Simulation summary

| compound | case | method | remark | relative energy of the final state (zero: separated neutral site and H2 gas molecule) [eV] |
|---|---|---|---|---|
| oxygen vacancy (V_O) close to the interface between amorphous Y2O3 and amorphous SiO2 | 1.3 Å into the amorphous Y2O3 from interface 1, total charge 0, reaction: among the atoms of the O vacancy + H2, a step that breaks Y-O, Y-H, Y-O and Y-H and forms Y-H, Y-O, Y-H and Y-H | HISS | one path at one site in one model; an end point may not be fully relaxed; the path dips below its end; not checked against measurements | -1.96 |